First-principles data

When the etch step (*O)SiF3 + FNO(g) → *ONO + SiF4(g) (FNO breaking the last Si-O back bond; once the site has reacted with 1 HF) on α-quartz SiO2(0001) surface with 9.7 F atoms/nm² (A_cell = 1.44 nm²) is calculated with transition-state theory on rev-vdW-DF2//r2SCAN+rVV10 (remark: r2SCAN+rVV10 missed its lab check on barriers; a lower path may exist), the log10 reaction rate (s⁻¹ per free site, from gas, 1 Torr, 25 °C) is -16.3, the log10 reaction rate (s⁻¹ per free site, from gas, 1 Torr, 250 °C) is -9.3, the log10 reaction rate (s⁻¹ per free site, from gas, 1 Torr, 600 °C) is -5.4, the log base 10 of the per-second reaction rate constant of the adsorbed species at 25 °C is -8.3 and the log base 10 of the per-second reaction rate constant of the adsorbed species at 250 °C is -0.4.

When the reaction H* + Br* → HBr(g) (recombinative desorption) at the two atoms of one dimer (Si-H and Ge-Br) on H-terminated Si(001)-(2×1) except at the reaction site (in-plane supercell area 2.36 nm²) is calculated with r2SCAN+rVV10, the zero-point correction to ΔE_rxn, to the separated products is -0.08 eV.

When the gas-phase reaction [Y(NEt2)3]2 → 2 Y(NEt2)3 is calculated with a collision-limit estimate on r2SCAN-D4//PBE0-D3(BJ) (remark: not checked against measurements), the log10 of the upper limit to the high-pressure-limit rate constant (s⁻¹) at 200 °C is -1.7, the log10 of the upper limit to the high-pressure-limit rate constant (s⁻¹) at 300 °C is 2.1 and the log10 of the upper limit to the high-pressure-limit rate constant (s⁻¹) at 400 °C is 4.8.

When the reaction H2* → 2 H* on Ru(0001) precovered with 2.5 chd per nm² (1.59 nm² cell, chd: 1,3-cyclohexadiene) is calculated with harmonic transition-state theory on rev-vdW-DF2 (remark: this method missed its lab check on clean surfaces' barriers), the 300 °C reverse rate constant per site at unit coverages, log10(k/s⁻¹) is 7.0 and the log10 of the reactive uptake coefficient at 300 °C, excluding site blocking by the layer is -0.1.

When the reaction [C4H9S]* + MoOCl4 → Cl* + [C4H9S]MoOCl3 at a full inhibitor layer of butanethiol (bound by BuSH → C4H9S* + ½ H2; 5.6 per nm²) on bare TiN(100) (1.78 nm² cell, gas at 10 Pa) is calculated with transition-state theory on optB88-vdW//r2SCAN+rVV10 (remark: not checked against measurements; from a constrained structure, not a true saddle; its electronic state is in doubt; the adsorbed precursor is ionized, so this holds only at about one per cell; the products lie above the transition state; the reference layer relaxed to a lower form; the top may be a constrained point on the way into the layer; with estimated vibrations), the Arrhenius parameter E_a for the rate constant from the adsorbed state at 400 °C is 2.07 eV and the lg(k/s⁻¹) for the reaction starting from the adsorbed state, 400 °C is -4.6.

We ran harmonic transition-state theory on RPBE//rev-vdW-DF2 on the Ta(NH2)F*-to-Ta(HF)(NH)* step on an ε-TaN(10-11) slab terminated by N atoms and found that its base-10 logarithm of the forward reaction rate constant in s⁻¹ at 200 °C is -12.6, its base-10 logarithm of the forward reaction rate constant in s⁻¹ at 300 °C is -7.9, its base-10 logarithm of the forward reaction rate constant in s⁻¹ at 400 °C is -4.6 and its lg(k_rev/s⁻¹) at 300 °C is 10.5.

When the reaction Sb(CH3)3(g) → Sb(CH3)2* + CH3* (dissociative adsorption) at two bonded surface atoms (bare Si and bare Si) on otherwise H-saturated Si(110) (in-plane supercell area 1.25 nm²) is calculated with r2SCAN+rVV10, the transition-state interatomic distance of the Sb–Si bond made in the reaction is 2.65 Å, the transition-state interatomic distance of the C–Si bond made in the reaction is 4.18 Å, the d(Sb–C) at the TS (bond cleaved) is 3.00 Å and the lower bound on the imaginary frequency of the transition state is 60 cm-1.

We ran LC-ωPBE-D3(BJ)/SMD//B3LYP-D4 on the aqueous cleavage of the Si-O bond of Si(CH3)(OCH3)(CH2OC(O)(C(CH3)(=CH2)))-OCH3 by OH⁻ (with 3 extra explicit water molecules and 1 M etchant, via an associative route) (remark: this method missed its lab check) and found that its reactant-complex free energy at 25 °C, referenced to the free reactants is 36.1 kJ mol⁻¹, its Gibbs free energy of the first transition state (Si-O bond formation) relative to the separated reactants at 25 °C is 64.0 kJ mol⁻¹, its ΔG of the adduct intermediate with respect to the separate reactants at 25 °C is 32.9 kJ mol⁻¹, its Gibbs energy at 25 °C of the second transition state, where the silicon–oxygen bond breaks, referenced to infinitely separated reactants is 54.6 kJ mol⁻¹ and its Gibbs free energy of the product complex relative to the separated reactants at 25 °C is -7.9 kJ mol⁻¹.

We ran DFT (PBEsol) on Al-W co-doped m-Hf0.5Zr0.5O2 (P21/c), 12.5 cat% Al and 6.25 cat% W (no applied stress, one SQS realization with cell contents Hf13Zr13Al4W2O64) (remark: not checked against measurements) and found that its mean electronic dielectric constant is 5.09.

We ran BEEF-vdW on rev-vdW-DF2 geometries on an ordered monolayer of the amine C4H11N (R-NH2 → RNH2*, R = butyl) on bare (001)-oriented monoclinic WO3 surface (remark: not checked against measurements; a small difference, which magnifies errors) and found that its incremental reaction energy per added molecule (1.84 → 3.69 nm⁻², negative if exothermic) is -1.4 eV.

We ran HSE06 hybrid DFT on tin substituting for germanium in a free-standing black-phosphorus-like puckered GeS monolayer (remark: such sites, shapes and spins missed their lab check) and found that its total spin moment, charge state -2 is 0.0 μ_B, its nearest-neighbour Sn–S distance in charge state -2 is 2.54 Å and its net atomic charge of Sn from Bader analysis, charge state -2 is 1.03 e.

We ran HSE06 on r2SCAN geometries on an In atom (bonded to 6 O; 3.53 Å from the defect) at an O vacancy holding one H (charge -1; as H on metal; the missing O was bonded to 3 In and 1 Zn; nearest metals Zn at 1.7 Å, In at 2.1 Å, In at 2.4 Å, In at 2.5 Å and In at 3.5 Å) in a-InGaZnO (In:Ga:Zn = 3:1:2) (remark: such values missed their lab check, which had only other elements; a learned potential made the glass; it may ionize in a larger cell; metals trap two of the electrons, and in HSE06 such forms are almost never as stable as charge +1) and found that its QCC C_Q for In-115 is 99 MHz.